DFT results

DFT-LDA predicts that PtNiSe2 [R3m] has a formation enthalpy of -0.2 eV atom⁻¹.
GGA-PBE predicts that Au4HfS4 [I-42m] has a formation enthalpy of -0.3 eV atom⁻¹.
PET-MAD-S 1.6 (machine-learned potential) predicts that InBNSb [No. 8] has a formation enthalpy of 0.3 eV atom⁻¹.
PBE+U predicts that GdMoO₄F [No. 14] has a formation enthalpy of -3.0 eV atom⁻¹.
GGA-PBEsol predicts that Hf₄Zr₂SiGeO₁₆ [No. 115] has a formation enthalpy of -3.1 eV atom⁻¹.
TPSS gives Sr₂ZrTiO₆ [No. 225] a formation enthalpy of -3.3 eV atom⁻¹.
SevenNet-l3i5 (machine-learned potential) gives CaSrHf₂O₆ [No. 123] a formation enthalpy of -3.3 eV atom⁻¹.
MACE-MPA-0 (machine-learned potential) gives Sn₃SSe₅ [No. 156] (remark: doubtful: it includes the strain energy of another functional's geometry) a formation enthalpy of -0.3 eV atom⁻¹.
r2SCAN meta-GGA gives RbLiCuBr₄ [No. 119] (remark: doubtful: it includes the strain energy of another functional's geometry) a formation enthalpy of -1.2 eV atom⁻¹.
PET-OMat-S (machine-learned potential) gives Pd₂PSb₂I [No. 4] a formation enthalpy of -0.2 eV atom⁻¹.
DFT-LDA gives Pt3Si7 [Im-3m] a formation enthalpy of -0.3 eV atom⁻¹.
PET-MAD-S 1.6 (machine-learned potential) gives BaLu₂Ti [No. 187] a formation enthalpy of 0.3 eV atom⁻¹.
optB88-vdW gives CGeSi₁₄ [No. 111] (remark: doubtful: it includes the strain energy of another functional's geometry) a formation enthalpy of 0.1 eV atom⁻¹.
PET-OMAD-S (machine-learned potential) gives Ga₂ScB₃N₆ [No. 156] a formation enthalpy of -0.7 eV atom⁻¹.
GGA-PBE gives AlWCo₆ [No. 123] (remark: doubtful: it includes the strain energy of another functional's geometry) a formation enthalpy of -0.1 eV atom⁻¹.
PBE+U predicts that MnVO₃ [No. 14] has a formation enthalpy of -2.3 eV atom⁻¹.
AM05 gives Li2TiMoO6 [R3] a formation enthalpy of -2.4 eV atom⁻¹.
r2SCAN meta-GGA predicts that Ni₂Cu₃Al₃ [No. 99] has a formation enthalpy of -0.2 eV atom⁻¹.
SCAN predicts that V4FeS8 [F-43m] (remark: doubtful: it includes the strain energy of another functional's geometry) has a formation enthalpy of -1.0 eV atom⁻¹.
r2SCAN+D3(BJ) predicts that Ta₃Hf₄ZrSi₈ [No. 25] has a formation enthalpy of -0.4 eV atom⁻¹.
r2SCAN meta-GGA predicts that SrGeTeSe₆ [No. 149] has a formation enthalpy of -0.4 eV atom⁻¹.
SevenNet-l3i5 (machine-learned potential) predicts that Cu3Sn4O12 [Im-3] has a formation enthalpy of -1.2 eV atom⁻¹.
PW91 predicts that HgZnSiS4 [I-4] has a formation enthalpy of -0.6 eV atom⁻¹.
r2SCAN meta-GGA predicts that PdPt₄Ni₃ [No. 99] (remark: doubtful: it includes the strain energy of another functional's geometry) has a formation enthalpy of -0.1 eV atom⁻¹.
GGA-PBEsol predicts that GaAlInP₃ [No. 156] (P3m1 order with 50% unlike pairs) has a formation enthalpy of -0.4 eV atom⁻¹.
GGA-PBE gives Rb2BiPb3 [R-3m] (remark: doubtful: it includes the strain energy of another functional's geometry) a formation enthalpy of -0.2 eV atom⁻¹.
GGA-PBE gives Mg₄SnSiO₈ [No. 156] (remark: doubtful: it includes the strain energy of another functional's geometry) a formation enthalpy of -2.4 eV atom⁻¹.
optB88-vdW gives TiWCu2 [P4mm] (remark: doubtful: it includes the strain energy of another functional's geometry) a formation enthalpy of 0.2 eV atom⁻¹.
PET-OMat-S (machine-learned potential) gives Ru3AuAlB7 [Pm] a formation enthalpy of 0.0 eV atom⁻¹.
GGA-PBE predicts that Co₂RuSi [No. 225] has a formation enthalpy of 0.0 eV atom⁻¹.
PET-OMat-S (machine-learned potential) predicts that Mn₆PtNiN₂ [No. 123] has a formation enthalpy of -0.3 eV atom⁻¹.
SevenNet-0 (machine-learned potential) predicts that Ca₂Cu₃O₄Cl₂ [No. 139] has a formation enthalpy of -1.5 eV atom⁻¹.